Computed values

Compound	Symmetry	Case	Method	Remark	Result
Po	Pm-3m, no. 221	-	HSE	-	average DOS within approximately ±0.2 eV of the Fermi level 0.523 states/eV per atom; Fermi velocity averaged over the Fermi surface 17.93 10⁵ m/s
(100)-oriented UOSe surface	P4/nmm, no. 129	film thickness 3.8 Å	GGA-PBEsol	doubtful	average DOS within approximately ±0.2 eV of the Fermi level 1.931 states/eV per atom; spin polarisation of the electronic states near the Fermi level 100 %
MnFeAl2	-	(110) film, about 8 Å thick, with Co for the outermost Fe	r²SCAN	-	average DOS within approximately ±0.2 eV of the Fermi level 0.478 states/eV per atom; spin polarisation of the electronic states near the Fermi level -24.52 %; maximum local spin moment 3.708 μ_B
(11-20)-oriented VPdS2 surface	P-6m2, no. 187	film thickness 4.6 Å	DFT-LDA	-	average DOS within approximately ±0.2 eV of the Fermi level 0.908 states/eV per atom
W5Mo4	-	(100) thin film, approximately 9 Å thick, with Ta on the outermost W sites	r²SCAN	doubtful	average DOS within approximately ±0.2 eV of the Fermi level 0.763 states/eV per atom
(110)-oriented Hf3MnN surface	Cmcm, no. 63	film thickness 6.2 Å	GGA-PBEsol	-	average DOS within approximately ±0.2 eV of the Fermi level 0.857 states/eV per atom; spin polarisation of the electronic states near the Fermi level -3.65 %; maximum local spin moment 2.935 μ_B
(100)-oriented Co3Cu4 surface	I4mm, no. 107	film thickness 6.2 Å	GGA-PBEsol	-	average DOS within approximately ±0.2 eV of the Fermi level 0.842 states/eV per atom; spin polarisation of the electronic states near the Fermi level -56.70 %; maximum local spin moment 1.831 μ_B
(100)-oriented V-phase Sc2AlSi2 surface	-	film thickness 19.6 Å	TM	-	average DOS within approximately ±0.2 eV of the Fermi level 0.449 states/eV per atom
(10-10)-oriented Mg3RhCu2 surface	P-3m1, no. 164	film thickness 15.2 Å	r²SCAN	-	average DOS within approximately ±0.2 eV of the Fermi level 0.381 states/eV per atom
(11-20)-oriented Y3Sb2Se surface	P-3m1, no. 164	film thickness 8.5 Å	GGA-PBEsol	-	average DOS within approximately ±0.2 eV of the Fermi level 0.414 states/eV per atom
TbNi2B2C	I4/mmm	-	HSE	-	average DOS within approximately ±0.2 eV of the Fermi level 0.280 states/eV per atom; spin polarisation of the electronic states near the Fermi level 21.26 %; maximum local spin moment 5.982 μ_B
NbVMn2	-	(110) thin film, approximately 10 Å thick, with Fe on the outermost Mn sites	GGA-PBEsol	-	average DOS within approximately ±0.2 eV of the Fermi level 0.743 states/eV per atom